Computed values

Within DFT (LDA), O on the N site (O_N) in MoN (P6_3/mmc, hexagonal) (doped with 25% oxygen) is found to have a density of states N(E) averaged over approximately EF ± 0.4 eV of 0.596 states/eV per atom.

Si substituting for N in rock-salt InN (Fm-3m) (12.5% Si) was studied in DFT (r2SCAN) (remark: doubtful), where its density of states N(E) averaged over approximately EF ± 0.4 eV equals 0.248 states/eV per atom.

InAl5Y2 (I4/mmm, tetragonal) was studied in optB88-vdW, where its density of states N(E) averaged over approximately EF ± 0.4 eV equals 0.363 states/eV per atom.

A neutral vacant Se site (Va_Se) in ThGeSe (I4/mmm, tetragonal) (30-atom supercell) was studied in DFT (PBEsol) (remark: doubtful), where its density of states N(E) averaged over approximately EF ± 0.4 eV equals 0.293 states/eV per atom.

Within DFT (r2SCAN), HfZr3NbN5 (Imm2) is found to have a density of states N(E) averaged over approximately EF ± 0.4 eV of 0.357 states/eV per atom.

Within DFT (PBEsol), Sn2GeSi11C2 (Cm, monoclinic) is found to have a density of states N(E) averaged over approximately EF ± 0.4 eV of 0.201 states/eV per atom and an energy relative to the composition-weighted average of Ge3Si11C2 and Sn3Si11C2 in their Cm forms of 30.36 meV/atom.

Within DFT (LDA), Si7CGe6 (R3m, rhombohedral) is found to have a density of states N(E) averaged over approximately EF ± 0.4 eV of 0.075 states/eV per atom.

Within DFT (r2SCAN), RuHfSr2O6 (I4/m, tetragonal) (remark: doubtful: the average over energy may be far from the value at the Fermi level itself, and can even change the other way) is found to have a density of states N(E) averaged over approximately EF ± 0.4 eV of 0.237 states/eV per atom and a DOS spin polarization near EF of -99.17 %.

Within DFT (PBEsol), AgAu2Pt3 (Amm2, orthorhombic) is found to have a density of states N(E) averaged over approximately EF ± 0.4 eV of 0.538 states/eV per atom.

Within DFT (PBEsol), a neutral Fe vacancy (next to 4 Fe and 4 Sn) in Fe3Sn (Fm-3m) (32-atom cell) is found to have a density of states N(E) averaged over approximately EF ± 0.4 eV of 0.888 states/eV per atom, a DOS spin polarization near EF of -38.28 %, a net spin magnetic moment per cell of 48.33 μ_B and a maximum site-projected spin moment of 2.580 μ_B.

Within DFT (PBEsol), W4Co4B2AsP (Pm) is found to have a density of states N(E) averaged over approximately EF ± 0.4 eV of 0.634 states/eV per atom and an energy relative to the composition-weighted average of W2Co2BP and W2Co2BAs in their Pmn21 forms of 2.922 meV/atom.

RuPtAl2 (Fm-3m) was studied in DFT (LDA), where its density of states N(E) averaged over approximately EF ± 0.4 eV equals 0.362 states/eV per atom.